When the transition state for the gas-phase protolysis reaction Ti(NH₂)₂Cl₂ + NH₃ → Ti(NH₂)₃Cl + HCl (singlet path) is calculated with ωB97X-D3(BJ), the H-Cl distance (forming bond) is 1.36 Å and the H-Cl Mayer bond order (forming bond) is 0.81.

We ran ωB97X-D3(BJ) on the transition state for the gas-phase protolysis reaction RuCl₂(CO)₃ + N₂H₄ → Ru(NH₂NH)Cl(CO)₃ + HCl (singlet path, step 1 of 2) and found that its H-Cl distance (bond that the reaction forms) is 2.37 Å and its H-Cl Mayer bond order (bond that the reaction forms) is 0.09.